Relaxed structures from a DFT study of interstitial Co in MgZn3Se4 (P-43m)

They can include metastable forms and reference structures, such as a clean host or a free molecule. Learned potentials proposed many of the starting structures, and made any amorphous part.

A periodic cell (CoMg6Se24Zn18, charge +3, atomic moments summing to 3.5 μB), relaxed in r2SCAN:
49
Lattice="-5.7376 -5.7376 5.7376 -5.7376 5.7376 5.7376 -5.7376 0 -11.4751" pbc="T T T"
Se -7.202 1.433 -7.228
Zn -8.606 -2.697 -5.742
Mg -5.729 0.006 -5.723
Zn -8.603 2.728 -5.745
Se -9.959 -4.324 -4.323
Se -7.17 -1.473 -4.259
Se -10.006 1.435 -4.258
Zn -11.338 3.002 -3.005
Zn -8.55 -0.004 -2.879
Zn -2.891 -0.014 -2.861
Zn -11.606 -2.737 -2.743
Zn -5.541 2.706 -2.711
Se -7.174 -4.249 -1.463
Se -9.942 -1.507 -1.519
Se -4.281 -1.456 -1.471
Se -7.21 1.491 -1.481
Se -15.699 -1.409 -1.411
Se -12.985 1.417 -1.416
Se -10.004 4.259 -1.446
Zn -8.562 -2.863 0.02
Co -14.342 0.009 -0.004
Mg -11.277 -0.008 -0.012
Mg -5.739 0.007 -0.004
Mg -0.195 -0.005 0.008
Zn -8.579 2.866 0.019
Se -9.982 -4.267 1.437
Se -12.986 -1.416 1.404
Se -7.197 -1.455 1.466
Se -1.531 -1.511 1.512
Se -9.964 1.489 1.487
Se -4.265 1.49 1.473
Se -7.216 4.3 1.465
Zn -5.934 2.702 2.704
Zn -5.772 -2.872 2.857
Zn -8.585 -0.013 2.857
Zn -2.92 -0.004 2.868
Zn -11.441 2.863 2.874
Zn -14.313 0.004 3.026
Se -7.247 -4.248 4.244
Se -4.302 -1.471 4.252
Se -9.997 -1.437 4.269
Se -7.229 1.47 4.297
Zn -8.633 -2.872 5.712
Mg -11.474 -0.003 5.736
Mg -5.744 0.005 5.718
Zn -8.651 2.873 5.71
Se -7.208 -1.479 7.178
Se -10.036 1.49 7.198
Zn -8.625 0.012 8.445

A periodic cell (CoMg6Se24Zn18, charge +1, atomic moments summing to 2 μB), relaxed in r2SCAN:
49
Lattice="-5.7376 -5.7376 5.7376 -5.7376 5.7376 5.7376 -5.7376 0 -11.4751" pbc="T T T"
Se -7.211 -1.47 -9.973
Se -7.222 1.49 -7.188
Zn -8.706 -2.773 -5.835
Mg -5.756 0.027 -5.723
Zn -8.64 2.897 -5.737
Se -9.998 -4.27 -4.273
Se -12.949 -1.46 -4.257
Se -7.213 -1.484 -4.267
Se -10.013 1.478 -4.257
Zn -11.5 -2.872 -2.871
Zn -8.618 0.004 -2.868
Zn -2.858 0.032 -2.867
Zn -11.494 2.852 -2.856
Zn -5.648 -2.773 -2.768
Se -7.205 -4.272 -1.476
Se -9.972 -1.517 -1.513
Se -7.231 1.48 -1.475
Se -4.238 -1.412 -1.413
Se -12.96 1.458 -1.401
Se -10.057 4.24 -1.42
Mg -11.401 -0.084 -0.08
Zn -8.616 -2.872 0.016
Mg -5.767 0.034 0.022
Zn -8.614 2.861 0.019
Se -10.026 -4.251 1.485
Se -7.231 -1.462 1.463
Se -12.954 -1.404 1.47
Se -10.082 1.465 1.476
Se -4.281 1.485 1.478
Co -13.016 1.553 1.541
Se -7.234 4.271 1.477
Zn -5.764 -2.869 2.856
Zn -11.485 -2.845 2.892
Zn -8.634 -0.02 2.882
Zn -2.868 0.031 2.86
Zn -5.759 2.867 2.87
Zn -14.435 -0.087 2.956
Se -4.325 -1.409 4.235
Se -7.205 -4.251 4.284
Se -10.013 -1.472 4.286
Se -7.246 1.481 4.256
Se -4.294 4.27 4.269
Mg -5.777 0.039 5.748
Mg -5.756 5.722 5.737
Zn -8.613 -2.871 5.754
Mg -11.47 -0.014 5.758
Zn -8.601 2.863 5.767
Se -10.012 1.475 7.225
Zn -8.629 -0.018 8.62

A periodic cell (CoMg6Se24Zn18, charge -1), relaxed in r2SCAN with forces of up to 0.17 eV/Å left:
49
Lattice="-5.7376 -5.7376 5.7376 -5.7376 5.7376 5.7376 -5.7376 0 -11.4751" pbc="T T T"
Se -7.157 1.416 -7.28
Se -9.943 -1.498 -7.246
Se -9.958 4.224 -7.241
Zn -8.503 -2.939 -5.814
Mg -11.43 -0.061 -5.766
Zn -8.57 2.749 -5.805
Mg -5.737 -0.032 -5.744
Se -10.115 -4.194 -4.337
Se -9.993 1.424 -4.311
Se -7.247 -1.394 -4.22
Co -8.016 -3.676 -3.483
Zn -2.813 -0.043 -2.919
Zn -5.678 2.753 -2.906
Zn -11.422 2.857 -2.945
Zn -11.41 -2.77 -2.81
Zn -8.704 -0.033 -2.767
Se -12.898 1.437 -1.622
Se -4.224 -1.488 -1.526
Se -7.161 1.423 -1.473
Se -9.998 4.232 -1.476
Se -7.139 -4.179 -1.382
Se -10.155 -1.326 -1.314
Zn -8.666 -2.775 -0.054
Mg -5.702 -0.058 -0.029
Zn -8.534 2.854 -0.05
Mg -12.159 0.611 0.682
Se -9.942 -4.325 1.422
Se -12.927 -1.684 1.446
Se -9.86 1.445 1.437
Se -4.232 1.429 1.421
Se -7.129 4.243 1.429
Se -7.158 -1.495 1.467
Zn -5.679 -2.896 2.84
Zn -14.312 -0.138 2.819
Zn -2.824 -0.044 2.816
Zn -11.403 2.818 2.766
Zn -5.692 2.823 2.833
Zn -8.541 -0.041 2.857
Se -7.166 -4.301 4.219
Se -9.975 -1.517 4.22
Se -7.149 1.435 4.255
Zn -8.566 -2.911 5.694
Mg -11.433 -0.029 5.671
Zn -8.584 2.837 5.681
Se -7.173 4.244 7.132
Se -7.198 -1.498 7.156
Se -9.982 1.439 7.153
Zn -8.589 -0.041 8.535
Mg -11.428 -0.031 11.418

A periodic cell (CoMg6Se24Zn18, charge -1, atomic moments summing to 1.7 μB), relaxed in r2SCAN with forces of up to 0.20 eV/Å left:
49
Lattice="-5.7376 -5.7376 5.7376 -5.7376 5.7376 5.7376 -5.7376 0 -11.4751" pbc="T T T"
Se -7.197 1.391 -7.268
Se -9.937 -1.536 -7.236
Zn -8.454 -3 -5.873
Mg -11.425 -0.078 -5.76
Mg -5.689 -0.018 -5.786
Zn -8.595 2.729 -5.808
Se -9.992 1.414 -4.313
Se -10.204 -4.169 -4.202
Se -7.218 -1.328 -4.232
Co -8.005 -3.622 -3.585
Zn -11.395 2.873 -2.964
Zn -2.813 -0.059 -2.893
Zn -5.656 2.709 -2.878
Zn -11.522 -2.726 -2.75
Zn -8.697 -0.023 -2.757
Se -12.864 1.411 -1.699
Se -15.698 -1.487 -1.485
Se -4.241 -1.518 -1.521
Se -9.928 4.262 -1.538
Se -7.162 1.424 -1.45
Se -7.26 -4.164 -1.323
Se -10.16 -1.315 -1.312
Zn -8.709 -2.728 0.027
Mg -5.704 -0.066 -0.022
Mg -17.168 0.005 -0.029
Zn -8.534 2.869 -0.042
Mg -12.15 0.593 0.639
Se -9.931 -4.35 1.447
Se -12.834 -1.78 1.375
Se -9.838 1.436 1.437
Se -4.244 1.428 1.431
Se -7.13 4.249 1.445
Se -7.152 -1.484 1.497
Zn -14.141 -0.182 2.69
Zn -5.695 -2.909 2.845
Zn -2.84 -0.055 2.81
Zn -11.412 2.764 2.76
Zn -5.685 2.836 2.849
Zn -8.527 -0.03 2.875
Se -7.178 -4.3 4.235
Se -9.992 -1.497 4.227
Se -7.134 1.44 4.269
Zn -8.592 -2.909 5.693
Mg -11.463 0.001 5.673
Zn -8.566 2.849 5.687
Se -7.235 -1.488 7.14
Se -9.993 1.459 7.141
Se -7.169 4.254 7.138
Zn -8.614 -0.034 8.506

A periodic cell (CoMg6Se24Zn18, charge -3), relaxed in r2SCAN with forces of up to 0.10 eV/Å left:
49
Lattice="-5.7376 -5.7376 5.7376 -5.7376 5.7376 5.7376 -5.7376 0 -11.4751" pbc="T T T"
Se -9.967 -1.509 -7.23
Se -7.28 1.541 -7.243
Mg -11.377 -0.022 -5.803
Mg -5.759 0.098 -5.804
Zn -8.536 2.98 -5.684
Se -10.294 -4.172 -4.283
Se -7.338 -1.121 -4.324
Se -10.061 1.597 -4.326
Zn -6.01 -2.759 -3.012
Zn -11.563 2.943 -2.953
Zn -11.604 -2.756 -2.88
Zn -2.836 -0.039 -2.95
Zn -8.689 0.183 -2.86
Zn -5.727 2.715 -2.881
Se -13.022 1.527 -1.686
Se -4.317 -1.478 -1.591
Se -10.109 -1.345 -1.504
Se -10.065 4.266 -1.486
Se -7.247 1.497 -1.371
Se -7.289 -4.32 -1.209
Zn -8.696 -2.759 -0.069
Mg -5.718 -0.017 -0.046
Mg -11.639 0.155 -0.048
Zn -8.745 2.823 0.089
Zn -13.541 2.062 0.889
Se -9.951 -4.286 1.428
Se -7.151 -1.499 1.412
Se -1.558 -1.405 1.364
Se -4.264 1.487 1.414
Se -7.177 4.21 1.444
Se -9.961 1.286 1.549
Se -12.792 -1.529 1.552
Co -12.309 0.778 2.327
Zn -5.656 -2.818 2.819
Zn -8.466 -0.041 2.844
Zn -14.499 0.161 2.822
Zn -2.96 -0.008 2.878
Zn -5.711 2.865 2.866
Se -7.184 -4.281 4.152
Se -9.939 -1.542 4.208
Se -7.155 1.484 4.291
Mg -11.461 -0.096 5.616
Mg -5.77 -5.709 5.674
Zn -8.558 -2.904 5.655
Zn -8.67 2.883 5.654
Se -7.25 -1.408 7.093
Se -10.051 1.452 7.082
Zn -8.631 0.05 8.477
Se -9.979 -1.42 9.971

A periodic cell (CoMg6Se24Zn18, charge -3, atomic moments summing to 1.7 μB), relaxed in r2SCAN with forces of up to 0.14 eV/Å left:
49
Lattice="-5.7376 -5.7376 5.7376 -5.7376 5.7376 5.7376 -5.7376 0 -11.4751" pbc="T T T"
Se -7.2 1.337 -7.25
Se -9.997 -1.515 -7.187
Mg -5.703 -0.142 -5.796
Mg -11.198 -5.54 -5.675
Mg -11.513 -0.133 -5.698
Zn -8.587 2.563 -5.745
Se -7.219 -1.533 -4.304
Se -10.006 1.348 -4.25
Se -4.178 1.341 -4.305
Se -10.459 -3.722 -4.084
Zn -11.113 3.266 -3.123
Zn -5.726 -2.788 -2.879
Zn -8.578 -0.119 -2.877
Zn -5.632 2.677 -2.858
Zn -2.756 -0.016 -2.824
Zn -11.828 -2.479 -2.637
Zn -14.267 0.35 -2.281
Se -12.483 2.04 -1.673
Se -9.693 4.539 -1.612
Se -7.188 -4.24 -1.549
Se -4.206 -1.465 -1.442
Se -7.212 1.419 -1.45
Se -10.065 -1.323 -1.322
Zn -8.64 -2.889 -0.086
Mg -11.782 0.187 -0.08
Zn -8.644 2.932 -0.086
Co -14.346 -0.558 -0.004
Mg -5.74 -0.043 0.002
Zn -14.275 1.853 0.059
Se -12.758 -1.811 1.349
Se -1.413 -1.323 1.304
Se -7.278 -1.465 1.44
Se -4.269 1.433 1.446
Se -10.058 1.511 1.411
Se -7.16 4.23 1.465
Zn -14.373 0.34 2.288
Zn -8.727 -0.006 2.81
Zn -5.748 -2.782 2.875
Zn -2.904 -0.118 2.852
Zn -5.846 2.683 2.867
Se -7.17 -4.221 4.306
Se -10.054 -1.501 4.265
Se -7.311 1.349 4.302
Se -4.447 3.946 4.396
Mg -11.472 0.061 5.741
Zn -8.572 -2.8 5.811
Zn -8.586 2.844 5.825
Se -7.511 -1.201 7.335
Se -10.02 1.49 7.299

A periodic cell (CoMg6Se24Zn18, charge -2, atomic moments summing to 0.9 μB), relaxed in r2SCAN:
49
Lattice="-5.7376 -5.7376 5.7376 -5.7376 5.7376 5.7376 -5.7376 0 -11.4751" pbc="T T T"
Se -7.283 1.52 -7.261
Se -9.955 -1.5 -7.217
Mg -5.772 0.082 -5.814
Zn -8.608 2.926 -5.747
Se -10.226 -4.221 -4.279
Se -7.288 -1.208 -4.312
Se -10.061 1.555 -4.321
Zn -5.915 -2.775 -2.977
Zn -11.559 2.918 -2.955
Zn -11.583 -2.802 -2.899
Zn -2.873 0.002 -2.92
Zn -8.673 0.12 -2.883
Zn -5.733 2.776 -2.887
Se -4.307 -1.472 -1.561
Se -13.016 1.528 -1.648
Se -10.084 -1.393 -1.516
Se -10.063 4.267 -1.503
Se -7.245 1.503 -1.429
Se -7.289 -4.284 -1.24
Mg -5.736 0.003 -0.056
Mg -11.598 0.117 -0.095
Zn -8.7 -2.741 -0.012
Zn -8.702 2.869 0.023
Zn -13.512 2.033 0.895
Se -9.991 -4.268 1.425
Se -7.167 -1.465 1.429
Se -1.539 -1.41 1.372
Se -4.281 1.499 1.403
Se -12.84 -1.543 1.467
Se -9.936 1.325 1.476
Se -7.22 4.235 1.468
Co -12.222 0.727 2.366
Zn -14.467 0.09 2.828
Zn -5.664 -2.786 2.852
Zn -8.5 -0.016 2.857
Zn -2.969 -0.015 2.856
Zn -5.729 2.864 2.853
Se -7.219 -4.233 4.173
Se -10.004 -1.468 4.217
Se -7.176 1.488 4.279
Mg -5.785 -5.694 5.666
Zn -8.6 -2.855 5.672
Mg -11.485 -0.046 5.727
Mg -5.658 -0.025 5.655
Zn -8.653 2.886 5.676
Se -7.241 -1.413 7.108
Se -10.043 1.483 7.129
Zn -8.619 0.043 8.505
Se -10.009 -1.42 9.957

A periodic cell (CoMg6Se24Zn18, atomic moments summing to 1.1 μB), relaxed in r2SCAN with forces of up to 0.16 eV/Å left:
49
Lattice="-5.7376 -5.7376 5.7376 -5.7376 5.7376 5.7376 -5.7376 0 -11.4751" pbc="T T T"
Se -7.238 1.444 -7.188
Se -9.984 4.247 -7.221
Zn -8.627 -2.85 -5.871
Mg -5.673 0.01 -5.799
Mg -11.462 -0.02 -5.727
Zn -8.605 2.858 -5.727
Se -10.002 1.466 -4.276
Se -10.145 -4.362 -4.202
Se -7.124 -1.324 -4.223
Co -8.119 -3.341 -3.62
Zn -2.876 -0.016 -2.865
Zn -11.464 2.864 -2.891
Zn -5.736 2.854 -2.865
Zn -11.541 -2.879 -2.836
Zn -8.599 0.055 -2.838
Se -10.002 -1.479 -1.482
Se -4.263 -1.5 -1.474
Se -12.927 1.444 -1.527
Se -9.973 4.232 -1.478
Se -7.224 -4.277 -1.386
Se -7.189 1.485 -1.436
Mg -11.476 0.008 -0.009
Mg -5.726 -0.024 -0.013
Zn -8.593 2.86 0.029
Zn -8.63 -2.847 0.052
Se -10.008 -4.276 1.48
Se -12.915 -1.495 1.454
Se -7.2 -1.463 1.474
Se -9.977 1.433 1.47
Se -4.269 1.462 1.454
Se -7.2 4.262 1.487
Zn -5.75 -2.889 2.846
Zn -2.867 -0.007 2.842
Zn -14.309 -0.049 2.857
Zn -8.584 -0.01 2.885
Zn -11.448 2.83 2.852
Zn -5.732 2.853 2.87
Se -4.292 -1.463 4.221
Se -7.206 -4.279 4.26
Se -9.998 -1.482 4.259
Se -7.189 1.458 4.283
Zn -8.605 -2.881 5.726
Mg -11.454 -0.04 5.744
Zn -8.606 2.856 5.738
Mg -5.751 5.681 5.688
Se -7.212 -1.485 7.192
Se -10.007 1.456 7.2
Se -7.211 4.253 7.2
Zn -8.604 -0.017 8.578

A periodic cell (CoMg6Se24Zn18, charge +2, atomic moments summing to 2.7 μB), relaxed in r2SCAN:
49
Lattice="-5.7376 -5.7376 5.7376 -5.7376 5.7376 5.7376 -5.7376 0 -11.4751" pbc="T T T"
Se -7.203 1.434 -7.221
Zn -8.605 -2.753 -5.741
Mg -5.734 -0.001 -5.724
Zn -8.604 2.757 -5.745
Se -9.996 -4.307 -4.297
Se -7.185 -1.471 -4.261
Se -10.004 1.437 -4.261
Zn -11.354 2.981 -2.977
Zn -8.566 -0.008 -2.871
Zn -2.887 -0.006 -2.864
Zn -11.578 -2.779 -2.779
Zn -5.59 2.765 -2.769
Se -7.184 -4.252 -1.464
Se -9.96 -1.506 -1.507
Se -4.276 -1.456 -1.469
Se -7.203 1.491 -1.485
Se -15.732 -1.437 -1.436
Se -12.951 1.434 -1.447
Se -9.999 4.26 -1.44
Zn -8.572 -2.867 0.015
Co -14.342 0.008 -0.009
Mg -11.311 -0.003 -0.009
Mg -5.739 0.01 -0.003
Mg -0.165 -0.004 0.002
Zn -8.58 2.863 0.019
Se -9.989 -4.268 1.44
Se -12.957 -1.436 1.426
Se -7.2 -1.455 1.466
Se -1.517 -1.506 1.5
Se -9.972 1.488 1.487
Se -4.269 1.488 1.477
Se -7.215 4.298 1.466
Zn -5.882 2.76 2.759
Zn -5.759 -2.869 2.859
Zn -8.588 -0.005 2.861
Zn -2.903 -0.007 2.868
Zn -11.453 2.868 2.874
Zn -14.325 0.004 2.99
Se -7.241 -4.249 4.246
Se -4.289 -1.47 4.257
Se -9.998 -1.439 4.269
Se -7.22 1.468 4.292
Zn -8.63 -2.874 5.716
Mg -11.476 0.003 5.736
Mg -5.741 -0.001 5.722
Zn -8.641 2.868 5.715
Se -7.209 -1.483 7.178
Se -10.027 1.485 7.197
Zn -8.619 0.006 8.478

A periodic cell (CoMg6Se24Zn18, charge +4, atomic moments summing to 4.2 μB), relaxed in r2SCAN:
49
Lattice="-5.7376 -5.7376 5.7376 -5.7376 5.7376 5.7376 -5.7376 0 -11.4751" pbc="T T T"
Se -7.202 1.429 -7.232
Zn -8.606 -2.702 -5.739
Mg -5.735 0.008 -5.721
Zn -8.6 2.71 -5.748
Se -9.959 -4.347 -4.327
Se -7.173 -1.472 -4.264
Se -10.002 1.431 -4.255
Zn -11.309 3.028 -3.031
Zn -8.537 -0.002 -2.882
Zn -2.897 -0.017 -2.87
Zn -11.632 -2.713 -2.716
Zn -5.529 2.705 -2.713
Se -7.181 -4.245 -1.465
Se -9.929 -1.51 -1.522
Se -4.281 -1.449 -1.472
Se -7.212 1.508 -1.487
Se -15.689 -1.408 -1.399
Se -12.993 1.397 -1.414
Se -10.009 4.255 -1.437
Zn -8.553 -2.868 0.032
Co -14.341 0.021 -0.005
Mg -11.257 -0.024 -0.002
Mg -5.738 0.018 -0.001
Mg -0.217 -0.028 -0.006
Zn -8.575 2.871 0.025
Se -9.982 -4.261 1.435
Se -12.998 -1.408 1.391
Se -1.543 -1.518 1.516
Se -7.196 -1.448 1.471
Se -9.961 1.501 1.498
Se -4.258 1.505 1.48
Se -7.217 4.303 1.467
Zn -5.94 2.703 2.706
Zn -5.759 -2.871 2.863
Zn -8.584 -0.01 2.863
Zn -2.927 -0.004 2.874
Zn -11.457 2.867 2.869
Zn -14.313 -0.013 3.038
Se -7.251 -4.245 4.236
Se -4.297 -1.473 4.257
Se -9.996 -1.432 4.267
Se -7.229 1.477 4.299
Zn -8.636 -2.869 5.704
Mg -11.473 -0.005 5.738
Mg -5.737 0.006 5.714
Zn -8.664 2.865 5.702
Se -7.202 -1.483 7.168
Se -10.034 1.492 7.201
Zn -8.628 -0.012 8.43

A periodic cell (CoMg6Se24Zn18, charge +2, atomic moments summing to 2.7 μB), relaxed in r2SCAN:
49
Lattice="-5.7376 -5.7376 5.7376 -5.7376 5.7376 5.7376 -5.7376 0 -11.4751" pbc="T T T"
Se -7.168 -1.439 -9.982
Se -7.224 1.455 -7.178
Zn -8.584 -2.857 -5.895
Mg -5.658 0.068 -5.779
Mg -11.467 0.024 -5.741
Zn -8.608 2.89 -5.742
Se -7.176 -1.459 -4.255
Se -9.999 1.498 -4.278
Se -9.975 -4.251 -4.239
Zn -11.639 -2.854 -2.857
Co -8.579 -2.837 -2.876
Zn -8.578 0.179 -2.852
Zn -11.452 2.889 -2.881
Zn -2.809 0.018 -2.827
Se -7.191 -4.236 -1.47
Se -9.981 -1.47 -1.462
Se -15.716 -1.443 -1.46
Se -12.902 1.46 -1.499
Se -4.206 -1.428 -1.42
Se -7.157 1.507 -1.429
Se -9.99 4.247 -1.437
Mg -5.697 0.022 0.032
Zn -8.543 2.903 0.038
Mg -11.492 0.069 0.057
Zn -8.578 -2.848 0.194
Se -9.992 -4.28 1.52
Se -12.89 -1.499 1.455
Se -7.157 -1.435 1.513
Se -9.938 1.465 1.468
Se -4.245 1.493 1.486
Se -7.177 4.305 1.495
Zn -2.865 0.005 2.847
Zn -11.43 -2.852 2.909
Zn -5.707 -2.872 2.886
Zn -14.308 -0.158 2.872
Zn -8.55 0.019 2.92
Zn -11.259 2.895 2.895
Zn -5.702 2.886 2.877
Se -7.183 -4.225 4.29
Se -9.979 -1.439 4.274
Se -4.262 -1.435 4.263
Se -7.171 1.51 4.28
Zn -8.613 -2.864 5.747
Mg -5.773 5.71 5.685
Mg -11.385 -0.023 5.81
Zn -8.545 2.889 5.763
Se -7.21 -1.438 7.188
Se -9.971 1.511 7.217
Zn -8.612 0.003 8.595

A periodic cell (CoMg6Se24Zn18, charge +1, atomic moments summing to 2 μB), relaxed in r2SCAN with forces of up to 0.20 eV/Å left:
49
Lattice="-5.7376 -5.7376 5.7376 -5.7376 5.7376 5.7376 -5.7376 0 -11.4751" pbc="T T T"
Se -7.219 1.435 -7.222
Zn -8.63 2.837 -5.769
Zn -8.639 -2.907 -5.743
Mg -11.461 -0.009 -5.741
Mg -5.755 -0.048 -5.749
Mg -11.47 5.682 -5.73
Se -10.026 -4.297 -4.268
Se -7.216 -1.514 -4.289
Se -9.988 1.444 -4.26
Se -12.934 4.224 -4.274
Se -12.918 -1.456 -4.23
Se -4.278 1.428 -4.245
Zn -2.76 -0.139 -2.977
Zn -8.593 -0.056 -2.897
Zn -11.461 2.836 -2.87
Zn -11.469 -2.893 -2.847
Co -4.178 1.405 -1.561
Se -7.195 -4.282 -1.471
Se -10 -1.487 -1.463
Se -4.255 -1.463 -1.477
Se -7.143 1.401 -1.474
Se -12.951 1.457 -1.47
Se -9.99 4.229 -1.461
Zn -8.62 -2.897 -0.014
Mg -5.831 -0.183 0.041
Mg -11.474 -0.002 -0.013
Zn -8.604 2.796 -0.027
Se -12.988 -1.456 1.43
Se -4.284 1.381 1.38
Se -7.152 4.182 1.406
Se -7.268 -1.552 1.527
Se -10 1.441 1.478
Zn -11.579 -2.817 2.797
Zn -2.856 -0.057 2.846
Zn -11.486 2.853 2.84
Zn -5.734 -2.891 2.877
Zn -14.358 -0.004 2.881
Zn -8.614 -0.02 2.879
Zn -5.716 2.788 2.851
Se -4.284 4.229 4.232
Se -7.222 -4.313 4.276
Se -10.002 -1.54 4.275
Se -4.281 -1.488 4.259
Se -7.212 1.435 4.257
Mg -11.458 -0.021 5.718
Zn -8.589 2.837 5.748
Zn -8.529 -2.85 5.853
Se -10.017 1.453 7.198
Zn -8.619 0.001 8.62

A periodic cell (CoMg6Se24Zn18, charge +1, atomic moments summing to 1.9 μB), relaxed in r2SCAN with forces of up to 0.14 eV/Å left:
49
Lattice="-5.7376 -5.7376 5.7376 -5.7376 5.7376 5.7376 -5.7376 0 -11.4751" pbc="T T T"
Mg -5.766 0.002 -11.398
Zn -8.61 -0.112 -8.584
Co -8.425 2.718 -8.214
Se -7.056 1.263 -7.111
Zn -8.6 -2.875 -5.73
Mg -11.485 -0.013 -5.714
Zn -8.638 2.841 -5.666
Mg -5.59 -0.157 -5.556
Se -9.983 -4.287 -4.267
Se -7.227 -1.511 -4.216
Se -10.025 1.436 -4.241
Zn -5.775 2.834 -2.86
Zn -11.402 -2.911 -2.843
Zn -8.599 -0.017 -2.834
Zn -2.872 -0.016 -2.838
Zn -11.49 2.848 -2.848
Se -4.284 -1.471 -1.452
Se -12.955 1.452 -1.452
Se -9.997 4.224 -1.472
Se -7.22 -4.296 -1.434
Se -10.015 -1.478 -1.446
Se -7.206 1.444 -1.437
Zn -8.602 -2.878 0.01
Mg -11.496 -0.027 0.026
Mg -5.745 -0.023 0.035
Zn -8.641 2.812 0.008
Se -9.979 -4.257 1.516
Se -12.973 -1.493 1.483
Se -7.219 -1.476 1.495
Se -10.037 1.445 1.495
Se -4.262 1.495 1.53
Se -7.27 4.249 1.461
Zn -5.76 -2.878 2.878
Zn -14.343 -0.015 2.899
Zn -8.647 -0.035 2.871
Zn -11.493 2.828 2.914
Zn -5.891 2.862 2.888
Se -4.351 4.292 4.236
Se -7.198 -4.293 4.292
Se -10.054 -1.485 4.267
Se -4.299 -1.495 4.3
Se -7.247 1.419 4.295
Zn -8.634 -2.881 5.656
Zn -8.636 2.852 5.724
Mg -11.501 -0.032 5.766
Se -7.261 -1.503 7.246
Se -10.046 1.482 7.196
Se -7.224 4.216 7.207
Zn -8.653 0.09 8.613

A periodic cell (CoMg6Se24Zn18, atomic moments summing to 1.1 μB), relaxed in r2SCAN with forces of up to 0.26 eV/Å left:
49
Lattice="-5.7376 -5.7376 5.7376 -5.7376 5.7376 5.7376 -5.7376 0 -11.4751" pbc="T T T"
Se -7.246 1.429 -7.242
Zn -8.598 -2.916 -5.836
Mg -5.68 0.069 -5.783
Zn -8.605 2.853 -5.772
Mg -11.445 -0.02 -5.739
Se -7.153 -1.503 -4.462
Se -10 -4.285 -4.308
Se -9.989 1.471 -4.273
Zn -11.544 -2.927 -2.92
Zn -5.708 -2.838 -2.878
Zn -2.85 0.008 -2.873
Zn -11.477 2.861 -2.892
Zn -8.552 0.133 -2.813
Co -8.126 -2.201 -2.481
Se -10.141 -1.541 -1.455
Se -4.229 -1.47 -1.479
Se -12.93 1.421 -1.533
Se -10.019 4.264 -1.492
Se -7.166 1.589 -1.444
Mg -5.766 -0.021 -0.072
Zn -8.561 -2.846 -0.006
Mg -11.467 0.043 0.02
Zn -8.604 2.935 0.016
Se -12.933 -1.487 1.421
Se -4.286 1.447 1.416
Se -9.97 -4.254 1.462
Se -7.185 -1.461 1.462
Se -9.975 1.49 1.469
Se -7.183 4.296 1.475
Zn -11.438 -2.836 2.833
Zn -14.364 -0.075 2.809
Zn -2.901 -0.019 2.823
Zn -5.727 2.844 2.837
Zn -5.737 -2.876 2.851
Zn -8.57 0.015 2.861
Se -4.274 -1.487 4.234
Se -9.984 -1.443 4.239
Se -12.957 1.384 4.233
Se -4.262 4.249 4.23
Se -7.192 -4.268 4.258
Se -7.174 1.467 4.271
Zn -8.625 -2.884 5.698
Mg -11.438 -0.001 5.738
Zn -8.581 2.866 5.724
Mg -5.732 5.71 5.703
Se -7.216 -1.495 7.152
Se -9.99 1.475 7.193
Se -7.199 4.265 7.194
Zn -8.598 -0.039 8.56

A periodic cell (CoMg6Se24Zn18, charge +2, atomic moments summing to 2.7 μB), relaxed in r2SCAN with forces of up to 0.24 eV/Å left:
49
Lattice="-5.7376 -5.7376 5.7376 -5.7376 5.7376 5.7376 -5.7376 0 -11.4751" pbc="T T T"
Se -10.015 -1.426 -7.183
Se -7.206 1.505 -7.218
Zn -8.721 2.802 -5.86
Zn -8.638 -2.851 -5.746
Mg -11.452 0.049 -5.717
Mg -5.775 0.035 -5.734
Se -10.062 -4.226 -4.294
Se -7.239 -1.441 -4.288
Se -12.938 -1.392 -4.242
Se -9.994 1.532 -4.24
Zn -11.495 -2.832 -2.875
Zn -5.764 -2.718 -2.864
Zn -8.603 0.028 -2.89
Zn -5.741 2.781 -2.851
Zn -11.536 2.901 -2.896
Zn -2.906 0.03 -2.823
Se -7.204 -4.281 -1.487
Se -9.974 -1.468 -1.497
Se -12.979 1.515 -1.485
Se -10.066 4.286 -1.469
Se -4.285 -1.44 -1.438
Se -7.224 1.472 -1.444
Mg -11.481 0.027 -0.145
Zn -8.519 3.019 -0.11
Mg -5.725 0.039 0.03
Mg -0.056 0.035 -0.007
Zn -8.679 -2.761 0.096
Se -10.01 -4.263 1.465
Se -12.91 -1.391 1.517
Se -7.193 -1.443 1.483
Se -1.501 -1.426 1.467
Se -10.043 1.478 1.485
Se -4.287 1.514 1.503
Se -7.262 4.268 1.533
Zn -14.513 0.037 2.85
Zn -5.722 -2.823 2.911
Co -11.42 0.043 2.891
Zn -8.489 0.041 2.895
Zn -2.886 0.01 2.884
Zn -5.743 2.896 2.908
Se -7.244 -4.208 4.264
Se -10.053 -1.408 4.281
Se -7.205 1.514 4.311
Zn -8.626 2.898 5.766
Zn -8.484 -2.933 5.902
Mg -11.522 0.038 5.903
Se -10.019 1.521 7.24
Zn -8.635 0.037 8.617
Se -10.031 -1.409 10.014
